PBE0@PBE predicts that a 2D sheet of Pt₃S₂Te₂Se₂ (strained +1% along both in-plane axes) has a calculated smallest direct gap of 2.051 eV.
HSE06 gives Mg2Hg6S5Se3 (P3m1) (-1.2% biaxial strain in the (11-20) plane) a calculated smallest direct gap of 0.386 eV.
LAK gives Mg₂PN₃ (Cmc2₁) a calculated smallest direct gap of 5.434 eV.
HSE06+D3 gives MgSe (magnesium selenide) (R3̄m) a calculated smallest direct gap of 3.499 eV and a hole mass (harmonic mean over directions) of 0.890 m_e. When MgSe (zinc blende, F-43m) is measured, the band gap is 4.05 eV (300 K).
r2SCAN predicts that LaYTa₂O₈ (P2) has a calculated smallest direct gap of 4.689 eV.
HSE06 predicts that Ga₅AsSb₄ (I4̄) ((110) biaxial strain, ε∥ = +1.5%, ε⊥ = 0) has a calculated smallest direct gap of 0.494 eV, an energy relative to the unstrained cell of 4.592 meV/atom and a mean in-plane stress, positive in tension of 1.903 GPa. When unstrained GaAs0.2Sb0.8 (alloy, F-43m) is measured, the band gap is 0.68 eV (polycrystal, 300 K, optical).
GFN1-xTB (tight binding) gives WMo₃S₆Se₂ (Imm2) (P = 0.5 GPa) (remark: doubtful: it relaxed to a cell whose proportions differ from the given one's by over 8%) a calculated smallest direct gap of 0.875 eV.
HSE06 gives NaMg₂AlSeS₃ (Cm) (-2% isotropic strain within the (010) plane) a calculated smallest direct gap of 4.268 eV, an energy relative to the unstrained cell of 3.339 meV/atom and a mean in-plane stress, positive in tension of -1.044 GPa.